Relaxed structures from a DFT study of these cases, among others:
- dicarbonyl(cyclopentadienyl)(ethyl)ruthenium adsorbed on a full inhibitor layer of acetic acid (bound by AcOH + OH* → C2H3O2* + H2O; 3.4 per nm²) on amorphous SiO2 with 4.1 OH per nm²
- the reaction O-H* + RuCpEt(CO)2 → O-RuEt(CO)2* + CpH (RuCpEt(CO)2 = dicarbonyl(cyclopentadienyl)(ethyl)ruthenium) at a full inhibitor layer of acetic acid (bound by AcOH + OH* → C2H3O2* + H2O; 3.4 per nm²) on amorphous SiO2 with 4.1 OH per nm²
- the reaction RuCpEt(CO)2 → Ru(C5H5)Et(CO)* + CO (RuCpEt(CO)2 = dicarbonyl(cyclopentadienyl)(ethyl)ruthenium) at a full inhibitor layer of acetic acid (bound by AcOH + OH* → C2H3O2* + H2O; 3.4 per nm²) on amorphous SiO2 with 4.1 OH per nm²
- the reaction [C2H3O2]* + RuCpEt(CO)2 → [C2H3O2]Ru(C5H5)Et(CO)* + CO (RuCpEt(CO)2 = dicarbonyl(cyclopentadienyl)(ethyl)ruthenium) at a full inhibitor layer of acetic acid (bound by AcOH + OH* → C2H3O2* + H2O; 3.4 per nm²) on amorphous SiO2 with 4.1 OH per nm²
- the reaction O-H* + RuCpEt(CO)2 → O-Ru(C5H5)(CO)2* + C2H6 (RuCpEt(CO)2 = dicarbonyl(cyclopentadienyl)(ethyl)ruthenium) at a full inhibitor layer of acetic acid (bound by AcOH + OH* → C2H3O2* + H2O; 3.4 per nm²) on amorphous SiO2 with 4.1 OH per nm²
- dicarbonyl(cyclopentadienyl)(ethyl)ruthenium adsorbed on a full inhibitor layer of acetic acid (bound by AcOH + OH* → C2H3O2* + H2O; 3.4 per nm²), less one molecule per cell, on amorphous SiO2 with 4.1 OH per nm²
- the reaction O-H* + RuCpEt(CO)2 → O-RuEt(CO)2* + CpH (RuCpEt(CO)2 = dicarbonyl(cyclopentadienyl)(ethyl)ruthenium) at a full inhibitor layer of acetic acid (bound by AcOH + OH* → C2H3O2* + H2O; 3.4 per nm²), less one molecule per cell, on amorphous SiO2 with 4.1 OH per nm²
- the reaction O-H* + RuCpEt(CO)2 → O-Ru(C5H5)(CO)2* + C2H6 (RuCpEt(CO)2 = dicarbonyl(cyclopentadienyl)(ethyl)ruthenium) at a full inhibitor layer of acetic acid (bound by AcOH + OH* → C2H3O2* + H2O; 3.4 per nm²), less one molecule per cell, on amorphous SiO2 with 4.1 OH per nm²

They can include metastable forms and reference structures, such as a clean host or a free molecule. Learned potentials proposed many of the starting structures, and made any amorphous part.

A slab (C10H22O65Si29), relaxed in r2SCAN+rVV10 with the first 34 atoms held:
126
Lattice="12.0481 0 0 -0.1842 12.0409 0 0 0 27.5" pbc="T T F"
H 6.495 8.504 6
H 1.397 2.37 6.221
H 5.891 4.253 6.189
H 11.44 11.547 6.235
O 0.269 11.591 6.618
O 0.771 2.226 6.933
O 8.161 3.645 7.092
H 10.633 4.226 7.212
Si 6.606 3.958 7.436
Si 6.571 8.685 7.449
Si 0.771 0.764 7.654
O 7.192 10.182 7.743
H 2.94 4.14 7.884
Si 9.444 3.98 8.027
O 5.941 2.668 8.148
O 7.549 7.546 8.092
O 5.076 8.57 8.086
O 2.237 0.405 8.21
O 6.488 5.182 8.481
O 9.145 0.083 8.704
O 11.695 0.874 8.784
O 9.067 5.368 8.81
O 3.884 10.753 8.875
O 9.703 2.679 8.951
Si 7.654 6.183 8.968
Si 7.948 10.878 9
Si 3.326 0.06 9.347
Si 10.2 1.178 9.301
Si 4.285 9.267 9.312
O 8.806 9.659 9.647
O 2.968 8.441 9.835
O 6.863 11.426 10.101
O 5.329 9.28 10.562
O 2.308 11.819 10.685
Si 3.004 4.296 9.329
O 3 5.89 9.475
O 4.473 1.164 9.659
Si 5.353 2.519 9.656
O 4.375 3.749 9.989
O 1.797 3.573 10.136
O 7.306 6.46 10.515
Si 2.844 7.025 10.584
O 6.544 2.645 10.761
O 10.337 1.104 10.908
Si 9.2 9.482 11.215
O 1.407 6.786 11.302
O 10.686 10.003 11.487
O 11.747 3.278 11.573
O 4.132 7.039 11.587
Si 1.321 3.307 11.665
O 9.013 7.968 11.732
Si 7.103 11.487 11.713
O 9.05 3.179 11.761
Si 10.464 2.372 11.923
Si 7.674 7.084 11.949
Si 4.975 8.403 11.927
Si 7.602 2.467 11.965
Si 2.001 0.284 12.137
O 7.906 0.884 12.077
O 8.188 10.376 12.09
O 1.974 1.918 12.216
O 0.307 11.819 12.304
O 6.413 7.947 12.52
O 1.754 4.572 12.611
O 5.871 11.272 12.743
Si 1.212 6.103 12.773
Si 11.417 10.621 12.788
O 4.009 9.244 12.906
O 7.995 5.919 13.01
O 2.755 11.586 13.226
O 10.735 1.834 13.422
O 7.055 2.877 13.442
O 11.747 6.066 13.388
O 0.22 9.379 13.37
O 1.946 7.223 13.708
H 5.408 5.31 13.784
O 10.333 11.262 13.843
Si 3.356 10.28 13.974
Si 10.223 0.707 14.441
Si 1.145 8.49 14.36
Si 5.886 11.383 14.384
Si 8.543 5.695 14.509
O 9.2 4.228 14.609
H 4.106 6.129 14.699
O 6.126 0.888 14.803
O 8.699 1.096 14.809
Si 7.327 1.953 14.757
C 5.062 5.617 14.774
Si 11.281 6.51 14.89
O 9.697 6.798 14.871
O 2.274 9.498 14.905
O 7.173 10.5 14.912
O 4.524 10.773 14.96
O 0.973 0.262 15.234
H 4.951 4.702 15.36
C 6.079 6.499 15.416
O 0.08 7.809 15.396
H 9.431 3.9 15.502
O 1.586 4.915 15.517
O 7.315 5.893 15.565
H 9.417 9.58 15.698
O 5.899 7.605 15.835
O 10.949 0.762 15.931
O 11.483 5.302 16.011
C 0.177 0.354 16.134
O 7.113 2.843 16.125
C 0.612 4.656 16.181
C 7.575 10.523 16.216
H 8.21 8.535 16.427
C 8.655 9.531 16.477
O 7.084 11.271 17.023
O 9.109 3.228 17.082
H 1.426 3.008 17.243
H 11.674 3.044 17.156
C 7.905 3.111 17.174
C 0.537 3.633 17.264
H 9.082 9.697 17.463
C 0.444 0.012 17.564
H 1.329 11.97 17.734
H 11.837 11.087 17.77
H 12.034 0.74 18.231
H 0.469 4.146 18.226
H 6.387 4.063 18.292
C 7.129 3.276 18.435
H 6.587 2.352 18.642
H 7.793 3.525 19.257

A slab (C19H32O67RuSi29), relaxed in r2SCAN+rVV10 with the first 34 atoms held:
148
Lattice="12.0481 0 0 -0.1842 12.0409 0 0 0 30" pbc="T T F"
H 6.495 8.504 6
H 1.397 2.37 6.221
H 5.891 4.253 6.189
H 11.44 11.547 6.236
O 0.269 11.591 6.618
O 0.771 2.226 6.933
O 8.161 3.645 7.092
H 10.633 4.226 7.212
Si 6.606 3.958 7.436
Si 6.571 8.685 7.449
Si 0.771 0.764 7.654
O 7.192 10.182 7.744
H 2.94 4.14 7.884
Si 9.444 3.98 8.027
O 5.941 2.668 8.148
O 7.549 7.546 8.092
O 5.076 8.57 8.086
O 2.237 0.405 8.21
O 6.488 5.182 8.481
O 9.145 0.083 8.704
O 11.695 0.874 8.784
O 9.067 5.368 8.81
O 3.884 10.753 8.875
O 9.703 2.679 8.951
Si 7.654 6.183 8.968
Si 7.948 10.878 9.001
Si 3.326 0.06 9.346
Si 10.2 1.178 9.301
Si 4.285 9.267 9.312
O 8.806 9.659 9.647
O 2.968 8.441 9.835
O 6.863 11.426 10.101
O 5.329 9.28 10.562
O 2.308 11.819 10.685
Si 3.005 4.293 9.33
O 2.998 5.888 9.474
O 4.473 1.163 9.658
Si 5.356 2.517 9.658
O 4.378 3.748 9.99
O 1.798 3.57 10.136
O 7.3 6.461 10.513
Si 2.842 7.024 10.582
O 6.54 2.629 10.773
O 10.342 1.108 10.908
Si 9.191 9.481 11.219
O 1.407 6.786 11.304
O 10.669 10.012 11.505
O 11.745 3.283 11.576
O 4.132 7.035 11.584
Si 1.319 3.306 11.666
O 9.011 7.964 11.732
Si 7.101 11.492 11.71
O 9.044 3.179 11.771
Si 10.462 2.374 11.926
Si 7.672 7.08 11.946
Si 4.974 8.399 11.924
Si 7.603 2.453 11.978
Si 1.998 0.282 12.137
O 7.932 0.875 12.077
O 8.16 10.358 12.091
O 1.968 1.915 12.216
O 0.306 11.811 12.308
O 6.41 7.941 12.521
O 1.761 4.571 12.61
O 5.851 11.321 12.73
Si 1.214 6.1 12.774
Si 11.411 10.622 12.805
O 4.011 9.242 12.902
O 7.993 5.908 13
O 2.759 11.586 13.221
O 10.73 1.837 13.424
O 11.75 6.054 13.387
O 0.207 9.371 13.382
O 7.047 2.84 13.458
O 1.943 7.22 13.714
H 5.457 5.219 13.791
O 10.333 11.27 13.863
Si 3.349 10.276 13.968
Si 1.14 8.485 14.371
Si 5.873 11.387 14.37
Si 10.237 0.719 14.463
Si 8.545 5.686 14.496
O 9.184 4.213 14.604
H 4.138 6.15 14.569
C 5.072 5.617 14.731
O 8.714 1.104 14.85
Si 7.337 1.956 14.799
O 7.187 10.47 14.81
O 6.163 0.858 14.877
Si 11.286 6.494 14.891
O 9.7 6.78 14.862
O 2.27 9.5 14.898
O 4.525 10.763 14.951
O 0.991 0.243 15.238
H 4.897 4.758 15.384
C 6.081 6.512 15.367
O 0.073 7.798 15.399
H 9.432 3.902 15.501
O 1.585 4.905 15.533
O 7.314 5.917 15.548
H 9.374 9.489 15.488
O 5.891 7.627 15.766
O 10.983 0.797 15.937
O 11.479 5.287 16.011
C 0.209 0.38 16.146
O 7.078 2.878 16.134
C 7.509 10.302 16.094
C 0.614 4.656 16.206
C 8.694 9.448 16.334
H 8.344 8.418 16.437
O 6.812 10.835 16.952
O 9.052 3.337 17.1
C 7.84 3.32 17.153
C 3.029 7.108 17.243
H 1.434 3.042 17.314
H 11.679 3.087 17.256
C 0.549 3.672 17.323
H 9.177 9.746 17.263
C 0.489 0.084 17.581
H 1.56 0.118 17.768
O 3.752 6.411 17.755
H -0.051 11.111 17.783
H 8.887 0.194 17.904
H 6.348 4.586 17.941
H 11.986 0.752 18.241
H 6.577 7.746 18.244
C 7.025 3.807 18.297
H 0.503 4.22 18.267
H 6.405 2.996 18.683
C 8.66 11.823 18.921
H 9.498 11.117 19.009
H 7.672 4.198 19.076
C 6.684 8.342 19.141
Ru 6.891 10.655 19.068
C 6.069 0.117 19.269
H 8.902 8.432 19.413
O 5.391 1.045 19.468
C 7.917 8.739 19.729
H 4.561 8.771 19.667
H 9.995 1.413 19.811
C 9.034 0.897 19.937
H 8.249 1.652 19.858
C 5.611 8.902 19.87
C 7.611 9.61 20.825
C 6.185 9.72 20.897
H 9.002 0.517 20.961
H 8.317 10.054 21.509
H 5.638 10.28 21.64

A slab (C18H32O66RuSi29), relaxed in r2SCAN+rVV10 with the first 34 atoms held:
146
Lattice="12.0481 0 0 -0.1842 12.0409 0 0 0 30" pbc="T T F"
H 6.495 8.504 6
H 1.397 2.37 6.221
H 5.891 4.253 6.189
H 11.44 11.547 6.236
O 0.269 11.591 6.618
O 0.771 2.226 6.933
O 8.161 3.645 7.092
H 10.633 4.226 7.212
Si 6.606 3.958 7.436
Si 6.571 8.685 7.449
Si 0.771 0.764 7.654
O 7.192 10.182 7.744
H 2.94 4.14 7.884
Si 9.444 3.98 8.027
O 5.941 2.668 8.148
O 7.549 7.546 8.092
O 5.076 8.57 8.086
O 2.237 0.405 8.21
O 6.488 5.182 8.481
O 9.145 0.083 8.704
O 11.695 0.874 8.784
O 9.067 5.368 8.81
O 3.884 10.753 8.875
O 9.703 2.679 8.951
Si 7.654 6.183 8.968
Si 7.948 10.878 9.001
Si 3.326 0.06 9.346
Si 10.2 1.178 9.301
Si 4.285 9.267 9.312
O 8.806 9.659 9.647
O 2.968 8.441 9.835
O 6.863 11.426 10.101
O 5.329 9.28 10.562
O 2.308 11.819 10.685
Si 3.006 4.294 9.329
O 3.002 5.889 9.473
O 4.473 1.163 9.658
Si 5.356 2.517 9.658
O 4.378 3.748 9.99
O 1.798 3.572 10.135
O 7.301 6.462 10.513
Si 2.842 7.023 10.581
O 6.541 2.63 10.773
O 10.341 1.109 10.908
Si 9.19 9.481 11.218
O 1.406 6.784 11.299
O 10.67 10.012 11.5
O 11.746 3.283 11.574
O 4.13 7.036 11.585
Si 1.32 3.307 11.665
O 9.01 7.965 11.734
Si 7.101 11.492 11.71
O 9.045 3.18 11.768
Si 10.463 2.376 11.925
Si 7.67 7.081 11.947
Si 4.973 8.399 11.925
Si 7.603 2.456 11.977
Si 1.998 0.284 12.136
O 7.93 0.877 12.078
O 8.163 10.36 12.092
O 1.972 1.917 12.215
O 0.304 11.818 12.301
O 6.409 7.943 12.521
O 1.759 4.571 12.61
O 5.854 11.314 12.732
Si 1.213 6.1 12.772
Si 11.41 10.628 12.797
O 4.011 9.242 12.904
O 7.988 5.912 13.005
O 2.754 11.583 13.221
O 10.732 1.842 13.424
O 11.749 6.059 13.386
O 0.211 9.381 13.375
O 7.051 2.847 13.458
O 1.942 7.224 13.706
H 5.393 5.299 13.833
O 10.332 11.274 13.855
Si 3.35 10.277 13.97
Si 1.139 8.49 14.359
Si 5.874 11.388 14.372
Si 10.238 0.722 14.46
Si 8.547 5.688 14.498
O 9.196 4.219 14.6
H 4.123 6.23 14.688
O 8.716 1.106 14.849
Si 7.339 1.959 14.797
C 5.051 5.676 14.799
O 7.188 10.477 14.822
O 6.164 0.862 14.867
Si 11.284 6.501 14.889
O 9.699 6.791 14.857
O 2.272 9.494 14.902
O 4.524 10.766 14.952
O 0.993 0.258 15.216
H 4.885 4.8 15.432
C 6.103 6.534 15.415
O 0.077 7.804 15.394
H 9.44 3.906 15.497
O 1.573 4.901 15.528
H 9.392 9.52 15.465
O 7.321 5.895 15.559
O 5.961 7.651 15.825
O 10.988 0.791 15.934
O 11.471 5.299 16.014
C 0.217 0.381 16.13
O 7.081 2.876 16.134
C 7.531 10.32 16.102
C 0.601 4.654 16.199
C 8.731 9.484 16.326
H 8.396 8.451 16.452
O 6.845 10.847 16.973
O 9.056 3.34 17.097
H 11.645 3.088 17.236
C 7.844 3.32 17.151
H 9.229 9.8 17.24
H 1.398 3.011 17.28
C 0.525 3.656 17.304
C 0.512 0.071 17.56
H 1.582 0.124 17.74
H -0.004 11.086 17.747
H 8.934 0.207 17.86
H 6.341 4.571 17.937
H 11.998 0.715 18.233
C 7.028 3.803 18.296
H 0.496 4.193 18.256
H 6.783 7.737 18.265
H 6.421 2.985 18.688
C 8.739 11.865 18.889
H 9.595 11.182 18.978
H 7.673 4.206 19.071
Ru 6.997 10.661 19.093
C 6.876 8.337 19.16
C 6.167 0.103 19.365
H 9.089 8.505 19.408
O 5.493 1.02 19.619
H 10.044 1.523 19.687
H 4.743 8.692 19.7
C 8.098 8.775 19.736
H 8.296 1.699 19.794
C 9.109 0.974 19.865
C 5.79 8.86 19.897
C 7.772 9.639 20.834
H 9.129 0.623 20.9
C 6.343 9.693 20.922
H 8.469 10.102 21.514
H 5.783 10.235 21.668

A slab (C17H30O66RuSi29), relaxed in r2SCAN+rVV10 with the first 34 atoms held:
143
Lattice="12.0481 0 0 -0.1842 12.0409 0 0 0 30" pbc="T T F"
H 6.495 8.504 6
H 1.397 2.37 6.221
H 5.891 4.253 6.189
H 11.44 11.547 6.235
O 0.269 11.591 6.618
O 0.771 2.226 6.933
O 8.161 3.645 7.092
H 10.633 4.226 7.212
Si 6.606 3.958 7.436
Si 6.571 8.685 7.449
Si 0.771 0.764 7.654
O 7.192 10.182 7.744
H 2.94 4.14 7.884
Si 9.444 3.98 8.027
O 5.941 2.668 8.148
O 7.549 7.546 8.092
O 5.076 8.57 8.086
O 2.237 0.405 8.21
O 6.488 5.182 8.481
O 9.145 0.083 8.704
O 11.695 0.874 8.784
O 9.067 5.368 8.81
O 3.884 10.753 8.875
O 9.703 2.679 8.951
Si 7.654 6.183 8.968
Si 7.948 10.878 9.001
Si 3.326 0.06 9.346
Si 10.2 1.178 9.301
Si 4.285 9.267 9.312
O 8.806 9.659 9.647
O 2.968 8.441 9.835
O 6.863 11.426 10.101
O 5.329 9.28 10.562
O 2.308 11.819 10.685
Si 2.991 4.299 9.333
O 2.992 5.894 9.48
O 4.474 1.164 9.663
Si 5.351 2.524 9.658
O 4.363 3.747 9.986
O 1.782 3.595 10.155
O 7.298 6.472 10.513
Si 2.841 7.027 10.59
O 6.533 2.669 10.773
O 10.344 1.097 10.904
Si 9.207 9.48 11.214
O 1.412 6.793 11.325
O 10.701 9.994 11.466
O 11.752 3.26 11.616
O 4.132 7.043 11.592
Si 1.321 3.312 11.69
O 9.003 7.969 11.741
Si 7.116 11.491 11.71
O 9.059 3.175 11.755
Si 10.463 2.347 11.944
Si 4.97 8.411 11.92
O 7.908 0.893 12.04
Si 7.61 2.473 11.961
Si 7.657 7.089 11.953
Si 2.013 0.299 12.133
O 8.208 10.387 12.092
O 2.008 1.927 12.209
O 0.32 11.841 12.329
O 6.406 7.973 12.524
O 1.767 4.573 12.641
Si 1.22 6.101 12.793
Si 11.457 10.595 12.761
O 5.896 11.279 12.759
O 3.999 9.267 12.881
O 7.924 5.913 13.018
O 0.337 9.362 13.246
O 2.749 11.621 13.26
O 10.704 1.766 13.42
O 11.767 6.058 13.425
O 7.086 2.848 13.462
O 1.968 7.185 13.755
O 10.41 11.188 13.863
Si 3.36 10.291 13.964
H 5.549 4.71 14.179
H 5.276 6.439 14.199
Si 1.169 8.492 14.333
Si 5.906 11.38 14.398
Si 10.257 0.629 14.472
O 9.299 4.267 14.495
Si 8.57 5.703 14.479
O 8.681 0.95 14.732
O 6.127 0.884 14.843
Si 7.382 1.895 14.753
C 5.234 5.539 14.816
O 9.67 6.871 14.768
Si 11.252 6.583 14.887
O 2.294 9.495 14.891
O 7.166 10.464 14.943
O 4.541 10.752 14.954
O 1.025 2.778 15.149
H 4.217 5.39 15.172
H 9.631 3.91 15.337
O 0.03 7.913 15.338
O 7.48 5.869 15.684
H 9.471 9.713 15.806
O 11.007 0.68 15.895
C 6.158 5.693 15.981
C 1.473 2.364 16.13
O 7.321 2.801 16.128
O 11.394 5.494 16.116
H 4.684 2.756 16.217
H 2.692 11.74 16.207
C 7.553 10.518 16.252
H 0.945 11.693 16.449
H 10.693 1.362 16.502
O 1.565 5.59 16.456
H 8.322 8.56 16.454
C 8.678 9.589 16.544
O 9.427 2.94 16.887
C 0.467 5.355 16.886
O 7.007 11.249 17.041
C 1.904 11.808 16.953
C 8.231 2.955 17.112
O 5.823 5.696 17.132
C 4.367 2.563 17.229
H 4.955 0.435 17.518
H 9.051 9.766 17.549
H 1.996 9.743 17.577
Ru 2.277 1.777 17.684
C 4.514 1.335 17.92
H 3.506 4.53 17.859
C 2.079 10.743 18.019
C 3.739 3.506 18.104
H 11.448 4.102 18.235
C 0.116 4.923 18.268
C 7.615 3.181 18.441
H 6.983 4.072 18.383
C 0.636 1.532 18.486
H 3.057 10.797 18.503
H 6.957 2.343 18.68
H 1.009 4.636 18.814
H 11.671 5.762 18.768
H 1.319 10.821 18.8
O 11.644 1.399 18.974
C 3.95 1.492 19.217
H 8.387 3.297 19.195
C 3.478 2.841 19.324
H 3.914 0.741 19.991
H 3.007 3.273 20.194

A slab (C17H30O66RuSi29), relaxed in r2SCAN+rVV10 with the first 34 atoms held:
143
Lattice="12.0481 0 0 -0.1842 12.0409 0 0 0 30" pbc="T T F"
H 6.495 8.504 6
H 1.397 2.37 6.221
H 5.891 4.253 6.189
H 11.44 11.547 6.235
O 0.269 11.591 6.618
O 0.771 2.226 6.933
O 8.161 3.645 7.092
H 10.633 4.226 7.212
Si 6.606 3.958 7.436
Si 6.571 8.685 7.449
Si 0.771 0.764 7.654
O 7.192 10.182 7.744
H 2.94 4.14 7.884
Si 9.444 3.98 8.027
O 5.941 2.668 8.148
O 7.549 7.546 8.092
O 5.076 8.57 8.086
O 2.237 0.405 8.21
O 6.488 5.182 8.481
O 9.145 0.083 8.704
O 11.695 0.874 8.784
O 9.067 5.368 8.81
O 3.884 10.753 8.875
O 9.703 2.679 8.951
Si 7.654 6.183 8.968
Si 7.948 10.878 9.001
Si 3.326 0.06 9.346
Si 10.2 1.178 9.301
Si 4.285 9.267 9.312
O 8.806 9.659 9.647
O 2.968 8.441 9.835
O 6.863 11.426 10.101
O 5.329 9.28 10.562
O 2.308 11.819 10.685
Si 3.001 4.299 9.328
O 3.002 5.893 9.476
O 4.471 1.164 9.662
Si 5.35 2.522 9.655
O 4.369 3.748 9.988
O 1.79 3.578 10.129
O 7.316 6.456 10.524
Si 2.844 7.026 10.587
O 6.538 2.659 10.759
O 10.342 1.1 10.905
Si 9.198 9.483 11.219
O 1.411 6.785 11.308
O 10.683 10.008 11.496
O 11.74 3.284 11.567
O 4.131 7.044 11.592
O 9.051 3.184 11.746
Si 1.311 3.314 11.658
O 9.006 7.972 11.744
Si 7.106 11.493 11.71
Si 10.461 2.369 11.921
Si 4.972 8.41 11.925
Si 7.605 2.474 11.954
Si 7.668 7.083 11.965
Si 1.999 0.291 12.13
O 7.903 0.893 12.055
O 8.19 10.383 12.093
O 1.963 1.921 12.207
O 0.319 11.809 12.346
O 6.408 7.959 12.522
O 1.759 4.569 12.61
O 5.871 11.282 12.74
Si 1.226 6.102 12.782
Si 11.417 10.603 12.805
O 4.002 9.264 12.892
O 7.974 5.935 13.052
O 2.742 11.62 13.251
O 10.733 1.817 13.404
O 7.066 2.876 13.438
O 11.761 6.065 13.395
O 0.218 9.347 13.365
O 1.967 7.223 13.712
O 10.38 11.253 13.886
H 5.636 4.735 14.044
Si 3.353 10.295 13.964
H 5.205 6.42 14.287
Si 1.153 8.48 14.365
Si 5.885 11.398 14.38
Si 10.257 0.706 14.474
Si 8.564 5.684 14.53
O 9.238 4.217 14.557
O 8.69 1.041 14.748
Si 7.348 1.931 14.737
O 6.115 0.903 14.798
C 5.243 5.444 14.774
Si 11.299 6.492 14.902
O 9.715 6.786 14.891
O 2.269 9.517 14.89
O 7.169 10.513 14.91
O 4.52 10.789 14.95
H 4.244 5.149 15.084
H 9.51 3.868 15.426
O 0.103 7.789 15.411
O 1.612 4.965 15.504
O 7.444 5.868 15.704
H 9.458 9.662 15.723
O 11.05 0.825 15.876
O 11.505 5.269 16.013
C 6.143 5.534 15.961
O 7.235 2.809 16.124
O 5.567 8.336 16.093
C 0.655 4.657 16.175
C 7.586 10.547 16.207
H 8.257 8.554 16.361
H 10.66 1.458 16.493
C 8.669 9.56 16.469
H 0.731 2.625 16.711
O 9.294 2.935 16.996
C 4.842 8.463 16.986
O 7.101 11.305 17.012
O 5.804 5.375 17.102
C 8.089 2.854 17.161
C 0.652 3.59 17.217
H 2.983 5.88 17.301
H 9.061 9.696 17.473
O 2.686 11.256 17.55
H 11.797 3.611 17.82
H 1.541 3.7 17.837
H 0.911 7.501 17.879
C 3.078 10.22 17.862
C 2.844 6.441 18.212
Ru 3.679 8.551 18.4
C 7.402 2.82 18.474
H 6.668 3.628 18.496
C 1.757 7.295 18.516
H 6.856 1.877 18.55
H 6.902 8.371 18.906
H 5.519 10.475 18.973
H 8.119 2.917 19.283
C 3.758 6.466 19.315
H 4.683 5.915 19.368
C 5.204 9.585 19.516
C 1.998 7.863 19.811
C 6.412 8.715 19.82
C 3.22 7.337 20.298
H 1.354 8.557 20.328
H 6.152 7.825 20.397
H 7.158 9.274 20.4
H 4.717 9.916 20.438
H 3.683 7.591 21.239

A slab (C17H30O66RuSi29), relaxed in r2SCAN+rVV10 with the first 34 atoms held:
143
Lattice="12.0481 0 0 -0.1842 12.0409 0 0 0 30" pbc="T T F"
H 6.495 8.504 6
H 1.397 2.37 6.221
H 5.891 4.253 6.189
H 11.44 11.547 6.235
O 0.269 11.591 6.618
O 0.771 2.226 6.933
O 8.161 3.645 7.092
H 10.633 4.226 7.212
Si 6.606 3.958 7.436
Si 6.571 8.685 7.449
Si 0.771 0.764 7.654
O 7.192 10.182 7.744
H 2.94 4.14 7.884
Si 9.444 3.98 8.027
O 5.941 2.668 8.148
O 7.549 7.546 8.092
O 5.076 8.57 8.086
O 2.237 0.405 8.21
O 6.488 5.182 8.481
O 9.145 0.083 8.704
O 11.695 0.874 8.784
O 9.067 5.368 8.81
O 3.884 10.753 8.875
O 9.703 2.679 8.951
Si 7.654 6.183 8.968
Si 7.948 10.878 9.001
Si 3.326 0.06 9.346
Si 10.2 1.178 9.301
Si 4.285 9.267 9.312
O 8.806 9.659 9.647
O 2.968 8.441 9.835
O 6.863 11.426 10.101
O 5.329 9.28 10.562
O 2.308 11.819 10.685
Si 3 4.299 9.328
O 2.998 5.892 9.479
O 4.471 1.165 9.662
Si 5.35 2.523 9.655
O 4.369 3.749 9.987
O 1.79 3.575 10.129
O 7.316 6.455 10.524
Si 2.842 7.027 10.588
O 6.538 2.659 10.759
O 10.341 1.1 10.905
Si 9.198 9.483 11.219
O 1.41 6.789 11.313
O 10.684 10.006 11.496
O 11.741 3.284 11.568
O 4.132 7.044 11.59
O 9.051 3.184 11.746
Si 1.311 3.313 11.658
O 9.006 7.972 11.744
Si 7.106 11.493 11.71
Si 10.461 2.368 11.921
Si 4.972 8.41 11.925
Si 7.606 2.474 11.954
Si 7.668 7.083 11.965
Si 1.999 0.291 12.13
O 7.903 0.893 12.055
O 8.191 10.384 12.093
O 1.963 1.921 12.208
O 0.319 11.808 12.346
O 6.407 7.959 12.522
O 1.761 4.57 12.607
O 5.871 11.281 12.739
Si 1.227 6.101 12.785
Si 11.418 10.602 12.805
O 4.001 9.264 12.893
O 7.974 5.935 13.052
O 2.742 11.62 13.252
O 10.732 1.817 13.404
O 7.068 2.877 13.438
O 11.762 6.063 13.399
O 0.221 9.346 13.364
O 1.968 7.219 13.718
O 10.38 11.252 13.885
Si 3.353 10.295 13.965
H 5.63 4.714 14.068
H 5.215 6.408 14.279
Si 1.154 8.479 14.367
Si 5.886 11.397 14.378
Si 10.257 0.706 14.473
Si 8.563 5.689 14.532
O 9.235 4.221 14.563
O 8.691 1.041 14.75
Si 7.348 1.93 14.735
O 6.115 0.902 14.795
C 5.244 5.441 14.784
Si 11.298 6.494 14.905
O 9.715 6.791 14.888
O 2.27 9.516 14.892
O 7.171 10.515 14.909
O 4.52 10.79 14.95
H 4.242 5.16 15.099
H 9.5 3.872 15.434
O 0.102 7.791 15.412
O 1.6 4.937 15.507
O 7.445 5.877 15.706
H 9.449 9.649 15.703
O 11.053 0.822 15.873
O 11.499 5.276 16.022
C 6.146 5.54 15.969
O 7.232 2.808 16.122
O 5.57 8.344 16.097
C 0.641 4.647 16.183
C 7.59 10.554 16.205
H 8.261 8.565 16.401
H 10.675 1.462 16.489
C 8.678 9.572 16.469
H 0.842 2.631 16.773
O 9.287 2.933 17.004
C 4.853 8.483 16.994
O 7.102 11.31 17.009
O 5.811 5.385 17.111
C 8.082 2.846 17.163
C 0.628 3.595 17.241
H 2.984 5.92 17.29
H 9.093 9.736 17.459
O 2.695 11.291 17.569
H 11.724 3.556 17.763
H 1.44 3.798 17.94
H 0.918 7.547 17.877
C 3.091 10.255 17.878
C 2.848 6.476 18.205
Ru 3.688 8.581 18.408
H 6.846 1.853 18.537
C 7.389 2.799 18.473
H 6.652 3.603 18.5
C 1.764 7.334 18.513
H 6.916 8.402 18.92
H 5.53 10.502 18.997
H 8.102 2.89 19.286
C 3.761 6.489 19.308
H 4.683 5.934 19.359
C 5.213 9.607 19.533
C 2.006 7.891 19.813
C 6.419 8.735 19.835
C 3.224 7.355 20.298
H 1.364 8.583 20.336
H 6.156 7.838 20.4
H 7.16 9.287 20.427
H 4.722 9.932 20.455
H 3.688 7.6 21.241
